DFT results

rev-vdW-DF2 run on WReS2Se2 [Cm], ultrathin sheet, 2-layer stack finished: calculated energy band gap = 0.00 eV
r2SCAN+SOC run on BaAuAl2Ge [I4mm], (100) face, 8.9 Å thick film finished: calculated energy band gap = 0.00 eV
HSE run on KMnTe2 [I-4m2], (100) face, 4.3 Å thick film finished: calculated energy band gap = 0.00 eV
GGA-PBEsol run on MnWIr6 [P-6m2] (remark: not the ground state) finished: calculated energy band gap = 0.00 eV
r2SCAN+SOC run on AgF [P6_3/mmc], (10-10) face, 7.9 Å thick film (remark: doubtful: the gap is so narrow that the bands may be crossed or inverted) finished: calculated energy band gap = 0.09 eV [observed: bulk AgF (Fm-3m): band gap = 2.8 eV]
DFT-LDA run on MgCd2ZnTe3S [Cm] finished: calculated energy band gap = 0.75 eV
HISS run on KLiMgO2 [C2/m], (110) face, 9.5 Å thick film finished: calculated energy band gap = 3.86 eV
TM run on monoclinic NiCo2Se4, (001) face, 15.8 Å thick film finished: calculated energy band gap = 0.00 eV
HSEsol+SOC run on Sr2SnSb2 [P4/mbm], (100) face, 4.1 Å thick film finished: calculated energy band gap = 0.00 eV
v2-sregTM run on WMoIrAg [Pmm2], (010) face, 11.2 Å thick film finished: calculated energy band gap = 0.00 eV
HISS run on Nb7WCo16 [P-43m] finished: calculated energy band gap = 0.00 eV
optB86b-vdW run on InNiSb [F-43m] finished: calculated energy band gap = 0.00 eV